First-principles data

| crystal | symmetry | case | theory | remark | result |
|---|---|---|---|---|---|
| diamond cubic Si | Fd-3m | As on Si's site next to Zn on Si's site, charge +1, spin 1, about C3v symmetry, nucleus: Si with 4 Si at 2.36 to 2.37 Å, 5.94 Å from the atom with the most spin, mean of 6 alike | HSE06 | the ground state is unsure; probably depends on the cell's size | Voronoi spin population of the atom 0.032 electrons; s-projected spin magnetization within the atom's PAW sphere 0.001 electrons; net p-electron spin within the atom's projector augmented-wave sphere 0.014 electrons; d-projected spin magnetization within the atom's PAW sphere 0.001 electrons |
| m-hafnia | - | C incorporated on the O sublattice (CO), charge +3, spin 1/2, on the O site with 3 Hf at a mean 2.08 Å, about C1 symmetry, nucleus: Hf with 6 O at 2.02 to 2.28 Å and 1 C at 2.45 Å, 2.45 Å from the atom with the most spin | r²SCAN on HSE06 geometries | - | Voronoi spin population of the atom 0.050 electrons |
| 4H-silicon carbide | - | W interstitial defect (W(i)), 4H polytype, charge +3, spin 1/2, about Cs symmetry, nucleus: Si with 3 C at 1.75 to 1.91 Å and 1 W at 2.25 Å, 2.25 Å from the atom with the most spin | r²SCAN on HSE06 geometries | - | Voronoi spin population of the atom -0.005 electrons |